DFT results

When the gas-phase dissociative electron attachment e⁻ + SnMe2(NMe2) → SnMe(NMe2)⁻ + CH3 is calculated with r2SCAN-D4//ωB97X-D3(BJ) (remark: not checked against measurements), the thermochemical threshold energy at 0 K is 0.62 eV.
We ran HISS on interstitial O in non-crystalline In-Zn oxide of metal ratio In:Zn = 5:1 (at a site where it rests at charge 0 as a peroxide ion, with O bonded to In at 2.24 Å, In at 2.26 Å, In at 2.48 Å, and O bonded to Zn at 1.99 Å, In at 2.16 Å, In at 2.47 Å, Fermi level at the conduction band minimum, against ½O2) (remark: a learned potential made the glass; not checked against measurements, and a related check on crystals missed; one site in one model) and found that its formation energy (charge 0) is 0.49 eV and its formation energy (charge -2) is -1.37 eV.
We ran ωB97M-V//ωB97X-D3(BJ) on the gas-phase dissociation C5F12⁻ (much stretched) → CF3CF2CF2CF2CF2⁻ + F (parent molecule: perfluoropentane) (remark: not checked against measurements) and found that its dissociation energy at 0 K is 3.30 eV.
When the gas-phase dissociative ionization e⁻ + iPr-fmd → (CH3)2CHNCHN + iPr⁺ + 2 e⁻ (parent molecule: the neutral radical of the N,N'-diisopropylformamidinato ligand) is calculated with ωB97M-V//ωB97X-D3(BJ) (remark: not checked against measurements), the thermochemical threshold energy at 0 K is 10.49 eV.
We ran ωB97X-D3(BJ) on the gas-phase ligand exchange GeH4 + SiH3N(CH3)2 → GeH3N(CH3)2 + SiH4 and found that its reaction entropy at 298 K and 1 bar is -3.3 J/(mol K) and its zero-point contribution to the reaction enthalpy is -1.3 kJ/mol.
We ran DFT (r2SCAN) on Pca2₁ HfO2 with 6.25% Ce on the cation sites ((111)-oriented film, ε = -2% (biaxial), one Hf30Ce2O64 special quasirandom structure, monodomain, x1 along the long cell axis, x3 along P referenced to fluorite) (remark: not checked against measurements) and found that its elastic constant C44 is 96 GPa, its elastic constant C55 is 95 GPa and its elastic constant C66 is 137 GPa.
We ran PBEsol (partly with r2SCAN force constants) + T-matrix and Boltzmann transport on Be on Al's site in zinc-blende AlP in F-43m (charge -1, no free-carrier scattering, 1e20 defects/cm³) (remark: the same calculation in r2SCAN missed its lab check on dopants that give free carriers) and found that its lattice thermal conductivity at 300 K (with only the defect's mass change) is 73.5 W/(m K).
We ran DFT (r2SCAN) on a Zn atom (neighbours O at 1.87, 1.91, 1.96 and 2.12 Å; nearest metal In at 3.01 Å; 2.76 Å from the defect) at interstitial H (charge +1; as a hydroxyl; nearest metals In at 2.5 Å, In at 2.6 Å, Zn at 2.8 Å, In at 3.1 Å and Ga at 3.3 Å) in non-crystalline In–Ga–Zn oxide with [In]:[Ga]:[Zn] = 10:1:1 (remark: not checked against measurements; a learned potential made the glass; without the cell's charged background, about 0.2 eV higher per unit of positive charge; with the core hole its sign may differ) and found that its initial-state Zn 1s binding-energy shift (relative to its element's mean in the defect-free film) is 0.28 eV and its initial-state Zn 1s binding-energy shift (relative to the same atom without the defect) is 0.45 eV.
When an O atom (bonded to 4 In at 2.15 to 2.55 Å) in amorphous In2O3 (pristine, quenched model 2) is calculated with DFT (r2SCAN) (remark: such values missed their lab check; a learned potential made the glass), the quadrupole coupling C_Q of ¹⁷O is 2.70 MHz and the field-gradient asymmetry η is 0.49.
We ran rev-vdW-DF2//r2SCAN+rVV10 on the reaction O-H* + HfCp(NMe2)3 → O-Hf(C5H5)(NMe2)2* + HNMe2 (first ligand exchange) on α-cristobalite SiO2(101) with 4.9 Q3 silanols (single Si-OH) per nm² (1.63 nm² slab cell) (remark: not checked against measurements) and found that its adsorption energy before reaction (negative if bound) is -0.96 eV, its reaction energy (from the separated reactants to the separated products) is -1.38 eV, its reaction energy (from the separated reactants to the separated products, at the best site found) is -1.65 eV, its reaction energy (from the separated reactants to the adsorbed products, before desorption) is -1.97 eV and its desorption energy of the gaseous product is 0.59 eV.
We ran DD-PBE0 on HSE06 geometries on the v_{Mg} defect in rock-salt magnesium oxide (charge +2, spin 2, about D4h symmetry, nucleus: O with 5 Mg at 2.07 to 2.10 Å, 3.0 Å from the atom with the most spin, mean of 2 alike) (remark: HSE06, which gave the structure, may spread the hole too far) and found that its isotropic ¹⁷O hyperfine coupling a is -6.37 MHz, its axial ¹⁷O hyperfine coupling b (A∥ = a + 2b) is -5.53 MHz, its quadrupole coupling eQVzz/h of ¹⁷O is -1.85 MHz and its net spin on the atom (in its Voronoi cell) is 0.173 electrons.
We ran DFT (PBEsol) on wurtzite AlN with La on 16.7% of the cation sites ((0001) film at -1% biaxial strain, one quasi-random Al40La8N48 cell, single domain) (remark: not checked against measurements) and found that its elastic constant C11 is 276 GPa, its elastic constant C12 is 139 GPa, its elastic constant C13 is 107 GPa, its elastic constant C33 is 299 GPa and its elastic constant C44 is 70 GPa.